Calculated properties

According to r²SCAN+rVV10, F-43m ZnSe(110) on Pbam PbZrO3(001) has a work per unit area to separate the interface into two free surfaces of 0.668 J m⁻², a shortest nearest-neighbour distance across the interface of 2.02 Å and an interface dipole of 1.72 eV.